First-principles data

| crystal | space group | system | functional | remark | formation energy [eV] |
|---|---|---|---|---|---|
| Zr5Sb3S | P-31m | neutral Zr vacancy (17-fold site), 54-atom cell, from the pure elements | HSE06 | doubtful: it includes the strain energy of another functional's geometry | 1.5 |
| HgCd4S2Se3 | No. 8 | neutral Se vacancy (VSe) (next to 4 Cd), supercell size: 30 atoms, reference: pure elements | AM05 | doubtful: it includes the strain energy of another functional's geometry | 2.9 |
| Al2Zr2Si2C5 | No. 166 | neutral Si-on-Zr antisite (SiZr), supercell size: 33 atoms, reference: pure elements | HSE06 | doubtful: it includes the strain energy of another functional's geometry | 4.2 |
| AlGa2N2As | No. 6 | neutral interstitial As (As_i), supercell size: 24 atoms, reference: pure elements | r2SCAN | - | 5.2 |
| Au2Pd3Sr | No. 191 | neutral interstitial Pd (Pd_i), supercell size: 36 atoms, reference: pure elements | r2SCAN | - | 0.5 |
| Cu4Pd4Pt | No. 139 | neutral Cu vacancy (VCu), supercell size: 27 atoms, reference: pure elements | r2SCAN | - | 1.5 |
| Cu8Au3 | No. 12 | neutral Au vacancy (VAu) (next to 12 Cu), Au-rich environment, 33 atoms per supercell | PET-OMAD-S (machine-learned potential) | - | 1.6 |
| WCoSrBaO6 | No. 216 | neutral Sr vacancy (VSr), supercell size: 40 atoms, reference: pure elements | PBEsol | not the ground state | 5.7 |
| VW4O12 | I4/mmm | neutral B interstitial, 34-atom cell, from the pure elements | PBEsol | - | 5.5 |
| Cu2LaF8 | No. 97 | neutral Cu vacancy (VCu), supercell size: 33 atoms, reference: pure elements | SevenNet-0 (machine-learned potential) | - | 5.0 |
| NbWCo4 | P-3m1 | neutral H interstitial, 36-atom cell, from the pure elements | r2SCAN | - | 0.2 |
| In2Al4AsSb5 | P1 | neutral Sb-on-In antisite (next to 1 As and 3 Sb), 24-atom cell, from the pure elements | MACE-MPA-0 (machine-learned potential) | - | 0.9 |
| Sr2LaTaO6 | P21/c | neutral Sr vacancy, 40-atom cell, from the pure elements | PBEsol | doubtful: two programs disagree under PBEsol | 8.0 |
| CdPb4STe4 | No. 2 | neutral Pb vacancy (VPb) (next to 3 S and 3 Te), supercell size: 30 atoms, reference: pure elements | PET-OMat-S (machine-learned potential) | - | 1.5 |
| HfTiN2 | R3m | neutral B interstitial, 28-atom cell, from the pure elements | r2SCAN | - | 1.7 |
| Ti5NbC2N4 | P3m1 | neutral N vacancy (site 4 of 4), 48-atom cell, from the pure elements | HSE06 | doubtful: it includes the strain energy of another functional's geometry | 2.5 |